Computed values

a-Zr0.79Hf0.21O2
functional: r2SCAN+rVV10
remark: a learned potential made the glass
harmonic heat capacity (500 K): 0.473 J/(g K)
harmonic heat capacity (600 K): 0.488 J/(g K)

a-Al0.53Y0.24Hf0.23O1.615
functional: r2SCAN+rVV10
remark: a learned potential made the glass
density: 5.392 g/cm³
Young's modulus: 131.570 GPa
mean coordination of the cations: 5.385
mean bond length: 2.026 Å
formation energy: -3.507 eV/atom

a-O0.6667Hf0.1667Si0.1667, Bi substituting for Hf
functional: HSE06
remark: this method missed its lab check; a learned potential made the glass; only 2 of 6 sites gave a value
standard deviation over sites of the vertical level above valence band (charge 0 to +1): 0.64 eV

a-As28Ge32Se40
functional: r2SCAN
remark: a learned potential made the glass
static dielectric constant: 13.054